| formula | space group | method | total magnetic moment per atom [μB/atom] |
|---|---|---|---|
| orthorhombic RbBr3 | Pnma | r²SCAN | 0.0 |
| tetragonal YAl2B2 | I4/mmm | r²SCAN | 0.0 |
| Ca6Ti5GeO18 | P21/c | r²SCAN | 0.0 |
| rhombohedral Li5Si2 | R-3m | r2SCAN+rVV10 | 0.0 |
| CoNiBe3 | I4mm | r²SCAN | 0.0 |
| tetragonal SrMgS4 | I422 | HSE06+D3 | 0.0 |
| rhombohedral Th2O3Br2 | R-3m | r²SCAN | 0.0 |
| Cu3Au-type ScIr3 | - | r²SCAN | 0.0 |